Computed values

Q: What does r2SCAN give for a Ga atom (bonded to 5 O; to 4 O without the defect; 2.54 Å from the defect) at interstitial H (charge -1; as a hydroxyl; nearest metals Ga at 2.5 Å, In at 2.6 Å, Ga at 2.8 Å, In at 3.2 Å and In at 3.3 Å) in amorphous In-Ga-O with In:Ga = 1:1 (remark: not checked against measurements; a learned potential made the glass; metals trap two of the electrons, and in HSE06 such forms are almost never as stable as charge +1; without the cell's charged background, about 0.2 eV higher per unit of positive charge; with the core hole its sign may differ)?
A: The Ga 1s binding energy shift without final-state effects, relative to the Ga average in the defect-free film is -0.18 eV and the Ga 1s binding energy shift in the initial-state approximation, relative to the same atom without the defect is -0.21 eV.

Q: What does ωB97M-V//ωB97X-D3(BJ) give for the unimolecular decomposition GeH2F2⁻ → H⁻ + GeHF2 in vacuum (remark: not checked against measurements)?
A: The dissociation energy at 0 K is 2.90 eV.